Simulation summary

compound  space group  case  theory  remark  ¹⁷⁷Hf Fermi contact hyperfine interaction [MHz]  ¹⁷⁷Hf anisotropic hyperfine parameter b (A∥ = a + 2b) [MHz]
polar orthorhombic hafnium oxide  Pca21  zirconium-vacancy pair (Zr_Hf–Va_O), charge -1, spin 1/2, on the O site with 4 Hf at a mean 2.18 Å, about C1 symmetry, nucleus: Hf with 6 O at 2.08 to 2.20 Å, 3.33 Å from the atom with the most spin  DD-PBE0 on HSE06 geometries  hardly checked against measurements for such a metal; the electron may be partly the host's own; the orbital term is left out, and may be large; the isotropic part lacks core polarization  -21.1  3.60
ordered Hf0.5Zr0.5O2  Pc  tungsten substitutional on hafnium, polar orthorhombic phase, Hf and Zr in alternate (001) planes, charge -1, spin 3/2, about C1 symmetry, nucleus: Hf with 7 O at 2.04 to 2.24 Å, 3.42 Å from the atom with the most spin  r²SCAN on HSE06 geometries  hardly checked against measurements for such a metal; the isotropic part lacks core polarization  4.15  0.17
hafnon (hafnium silicate)  -  lanthanum substitutional on hafnium, charge +1, spin 1, about C1 symmetry, nucleus: Hf with 8 O at 2.04 to 2.29 Å, 2.08 Å from the atom with the most spin, mean of 2 alike  r²SCAN on HSE06 geometries  the defect's images may have set the spin's place; the isotropic part lacks core polarization  -7.95  -0.27
β-silicon nitride  P63/m  carbon-hafnium pair (C_Si–Hf_Si), charge +1, spin 1/2, about C1 symmetry, nucleus: Hf with 5 N at 1.99 to 2.78 Å, part of the defect, 3.22 Å from the atom with the most spin  PBEsol on HSE06 geometries  the isotropic part lacks core polarization  -6.35  -0.24